According to r2SCAN meta-GGA, the (31-1) surface of AlCr2Nb3O12 in P2/c has a valence band maximum below the vacuum level of 6.05 eV.

According to r2SCAN meta-GGA, the (121) face of PdPt3S4 in P4_2/m has a valence band maximum below the vacuum level of 5.59 eV.

At the r2SCAN meta-GGA level, the (112) face of ordered ZnSe0.5S0.5 in P-4m2 shows a valence band maximum below the vacuum level of 6.10 eV.

At the r2SCAN meta-GGA level, the (10-11) face of BaRu2O6 in P-31m shows a valence band maximum below the vacuum level of 5.39 eV.

According to r2SCAN+rVV10, the (100) face of FeTaTe3 in P2_1/m has a valence band maximum below the vacuum level of 4.73 eV.

At the r2SCAN+rVV10 level, the (0001) face of SrBi2O6 in P-31m shows a valence band maximum below the vacuum level of 5.61 eV.

At the r2SCAN meta-GGA level, the (10-12) face of Mg2VO3 in P-3m1 shows a valence band maximum below the vacuum level of 1.82 eV.

At the r2SCAN meta-GGA level, the (100) face of CaCoO3 in Pnma shows a valence band maximum below the vacuum level of 6.00 eV.

According to r2SCAN meta-GGA, the (010) face of Cu2Pt4SiB2S10 in P222_1 has a valence band maximum below the vacuum level of 6.31 eV.

At the r2SCAN+rVV10 level, the (101) face of C4H11NBr2 in Pnma shows a valence band maximum below the vacuum level of 5.76 eV.

According to r2SCAN meta-GGA, the (11-20) face of wurtzite ZnS in P6_3mc has a valence band maximum below the vacuum level of 6.38 eV. Experimentally, ZnS (phase not stated) has an ionisation energy of 7.5 eV (photothreshold).

At the r2SCAN+rVV10 level, the (01-1) face of LiAlGe6 in P-1 shows a valence band maximum below the vacuum level of 4.42 eV.

At the r2SCAN+rVV10 level, the (112) face of CuAu-ordered Ga0.5Al0.5As in P-4m2 shows a valence band maximum below the vacuum level of 5.41 eV.

At the r2SCAN meta-GGA level, the (11-20) face of MgAlPS in R3m shows a valence band maximum below the vacuum level of 5.56 eV.

According to r2SCAN meta-GGA, the (101) face of InO in I4/mmm has a valence band maximum below the vacuum level of 5.28 eV.

At the r2SCAN meta-GGA level, the (100) face of Bi3S4Cl in P2_1/m shows a valence band maximum below the vacuum level of 6.27 eV.